Simulation summary

With r²SCAN+U, we obtain for Ba2TaVO6 (I4/mmm, No. 139) an electron DOS effective mass of 1.7 mₑ, a Nc at 300 K of 5.6e+19 cm^-3, an energy offset of the next same-spin conduction band of 0.83 eV, a hole effective mass mp* of 7.5 mₑ, a valence band DOS mass of 14 mₑ and an effective density of states in the valence band at 300 K of 1.2e+21 cm^-3.